| formula | symmetry | system | theory | remark | result |
|---|---|---|---|---|---|
| Br/Ir(100) with 13.6 Br atoms nm⁻² adsorbed on the originally clean surface | - | removal of one surface atom as IrBr3(g), surface unit cell of 1.18 nm² | RPBE//r²SCAN+rVV10 | not checked against measurements; a rebuilt layer, which a real surface needn't reach; an upper bound | energy cost of removal at the easiest site found, with any ligands abstracted from the surface 0.55 eV |
| InCl₂(H₂O)-NH₂ + Br₂ reaction in water (In–N bond oxidation, cluster model of InN) | - | explicit solvation by 3 extra waters, 1 molar etchant, oxidation in more than one elementary step | r²SCAN-D4/SMD//B3LYP-D4 | this method missed its lab check; includes the metal's uptake of water; the metal may hold too few waters | ΔG(separated reactants → reactant complex) at 25 °C 1.2 kJ/mol; ΔG(INT1) relative to the separated reactants, bond intact and no new ligand but water on the metal, 25 °C -13.8 kJ/mol; Gibbs energy of the second intermediate relative to the separated reactants, with the bond intact and no new group other than water on the metal after the oxidant has split, 25 °C -18.5 kJ/mol; relative Gibbs energy of the third transition state (In-Br bond formation, 25 °C, separated reactants = 0) 7.7 kJ/mol; Gibbs energy of the third intermediate relative to the separated reactants (with the bond whole and a new group other than water on the metal after the oxidant has split, 25 °C) -27.1 kJ/mol; ΔG_TS4 relative to the sum of the isolated reactants (In-N scission, T = 25 °C) 2.2 kJ/mol |
| wurtzite GaN with Be on 25% of the cation sites and Ge on 25% of the cation sites | - | stress-free, one quasi-random Ga24Be12Ge12N48 cell, uniform polarization reversal through the layered hexagonal structure | r²SCAN | the same calculation in r2SCAN+rVV10 missed its lab check; real films switch at far lower fields | intrinsic E_c from the steepest slope of the path (forward) 39.5 MV/cm; intrinsic coercive field from the maximum slope of the switching path, backward 40.0 MV/cm |
| MoO₂Br₂* → MoO₂Br* + Br* on Mo(110) precovered with 10.7 CO/nm² | - | 1.12 nm² surface supercell | harmonic transition-state theory on optB88-vdW//rev-vdW-DF2 | the same calculation in rev-vdW-DF2 missed its lab check on clean surfaces' barriers; it may split as it lands; the saddle has no imaginary mode on a rigid slab; may be too fast, as any rise to the separated fragments isn't counted | log10 k_fwd (s⁻¹) at 200 °C 6.1; log10 k_fwd (s⁻¹) at 300 °C 7.1; log10 k_fwd (s⁻¹) at 400 °C 7.8 |
| H-terminated Si(100)-(2×1) (one H per dimer atom) | - | band of the rock of CH3 bonded to Al (the higher in wavenumber of 2 such; one mode per cell) at the reacting site after the step Si-H* + AlMe3 → Si-AlMe2* + CH4, 1.2 nm² supercell | rev-vdW-DF2 | the product may have lower forms | ν̃_harm 716 1/cm |
| low-cristobalite SiO₂(101) (single-silanol coverage: 4.9 nm⁻²) | - | band of the Si-O stretch of OH bonded to Si (mixed with the bend of OH bonded to Si; motion of the slab's own bonds; 6 modes per cell) at the reacting site before the step Ru(chd)(CO)3 → Ru(chd)(CO)2* + CO (chd = 1,3-cyclohexadiene), 1.6 nm² supercell | PBEsol | - | average length of the stretching bonds 1.641 angstrom |
| HfH(NH₂)* fragmentation step giving HfH* + NH₂* on a HfN(100) slab with an Hf/N mixed termination | - | - | RPBE//rev-vdW-DF2 | - | activation energy from the adsorbed reactant 1.36 eV |
| capacitor at V = 0 (film: wurtzite Al₀.₆₇Sc₀.₃₃N (0001), both electrodes: TiN (111) with Ti termination) | - | 8 cation planes thick, ordered alloy with zigzag chains of the rarer cation, rock-salt TiN strained to fit the film, single domain, with Y in place of all the outermost cations at its top interface, polarized toward the top interface | LDA on r²SCAN+rVV10 geometries | not checked against measurements; the electrode is strained by up to 5.6%; an interface reacted | ΔΦ_Bn (top interface, vs. stoichiometric interface) -0.67 eV |
| Pd2Si | P-62m | K on Si's site, the lowest of the inequivalent sites | optB86b-vdW on r²SCAN geometries | not checked against measurements | dissolution energy of K with elemental bulk K and Si as reference states 3.54 eV |
| homogeneous gas-phase protolytic reaction between Sn(CH₃O)₂Cl₂ and CH₃OH producing Sn(CH₃O)₃Cl and HCl | - | - | r²SCAN-D4//ωB97X-D3(BJ) | - | ΔH of reaction at 298 K 58.0 kJ/mol |
| substitutional fluorine impurity (F_O) in an amorphous oxide of In and Ga in the atomic ratio 1:5 | - | site mean | HSE06 (relaxed in HSE06) | a learned potential made the glass; not checked against measurements; some of its traps are shallow in r2SCAN, and may ionise in a larger cell | charge-state transition level (+/−) under the CBM -0.40 eV |
| V2AlC | P63/mmc | Bi on Al's site | optB86b-vdW on r²SCAN geometries | not checked against measurements; may not be converged with the cell's size | dissolution energy of Bi with elemental bulk Bi and Al as reference states 1.72 eV |
| the aqueous cleavage of the Si-N bond of Si(NH2)2(OH)-NHSiH3 (a cluster model of silicon nitride) by NH2OH (by its O) | - | 3 further explicit waters, etchant at 1 mol/L, a second alternative to the lowest path found, associative path | ωB97M-V/C-PCM//B3LYP-D4 | this method missed its lab check; rough, as a constrained structure stands in for a saddle; ωB97M-V's Si-N barriers are far below those from measured etch rates | Gibbs free energy barrier at 25 °C (largest rise from the reactants or any preceding minimum) 76.9 kJ/mol |
| the reaction HI* → H* + I* on Rh(111) precovered with 9.9 CO per nm² | - | 1.01 nm² cell | rev-vdW-DF2 | - | TS I···H distance (bond cleavage) 1.69 angstrom; TS imaginary mode frequency with a frozen slab (absolute value) 509 1/cm; q_Bader(ads) at the TS 0.29 e; zero-point energy correction to the forward activation energy -0.03 eV |
| amorphous In-Zn oxide (In:Zn = 1:1) | - | O atom (bonded to 3 In; 3.60 Å from the defect) at an O vacancy (charge 0; the missing O was bonded to 3 In and 1 Zn; nearest metals Zn at 1.6 Å, In at 2.0 Å, In at 2.0 Å, In at 2.9 Å and In at 3.1 Å) | LAK on r²SCAN geometries | such values missed their lab check; a learned potential made the glass | nuclear quadrupole coupling constant C_Q of ¹⁷O 4.12 MHz |
| diamond-cubic Ge | Fd-3m | interstitial Co, charge +1, 2 unpaired electrons, no free-carrier scattering, 1e20 defects/cm³ | r²SCAN + T-matrix and Boltzmann transport | this method missed its lab check on dopants that give free carriers; leaves out scattering by the defect's spin or reorientation | reduction in lattice thermal conductivity at room temperature 23 %; defect-induced thermal resistivity at room temperature 4.9 m K/kW |